DFT results

Cl substituting for Ni at the metastable form of the coincidence interface of Si-terminated NiSi2(111) with N-terminated TiN(111), solute substitution for Ni at a distance of 1.8 Å from the interface plane, one solute per 0.88 nm², 7:12 surface-cell coincidence, 10.9° rotation, strain on TiN -2.8% and -2.8% by r²SCAN (remark: not checked against measurements; an idealized interface, with no sites tried inside the TiN; the clean interface may be only metastable; the solute relaxes over 1 Å off that site) → E_seg relative to a substitutional site in bulk NiSi2 (negative if bound) -3.55 eV
Ni substituting for Si at the Σ5 (210)[001] symmetric tilt grain boundary in fluorite NiSi2, silicon site, 2.0 Å from the GB plane, single antisite in a boundary cell of 1.30 nm² by r²SCAN (remark: not checked against measurements) → E_seg relative to a substitutional site in bulk NiSi2 (negative if bound) 0.15 eV
Sb substituting for Si at the metastable form of the coincidence interface of Si-terminated NiSi2(111) with O-terminated α-quartz SiO2(0001), 1 solute per 0.88 nm², 7:4 surface unit cell match, twist angle 19.1°, SiO2 strain 2.4% and 2.4% by r²SCAN (remark: not checked against measurements; an idealized interface, with no sites tried inside the SiO2; the partner has distorted; the clean interface may be only metastable) → minimum segregation energy over all sites, relative to a substitutional site in bulk NiSi2 (negative if bound) -2.55 eV